DFT results

Compound & Symmetry & Method & Remark & Mixing energy relative to Sr6S5Se and Sr6Te5Se in the C2/m structure [meV per atom] \\
\hline
Sr6Te3S2Se & C2, No. 5 & optB88-vdW & doubtful: it includes the strain energy of another functional's geometry & 36.78 \\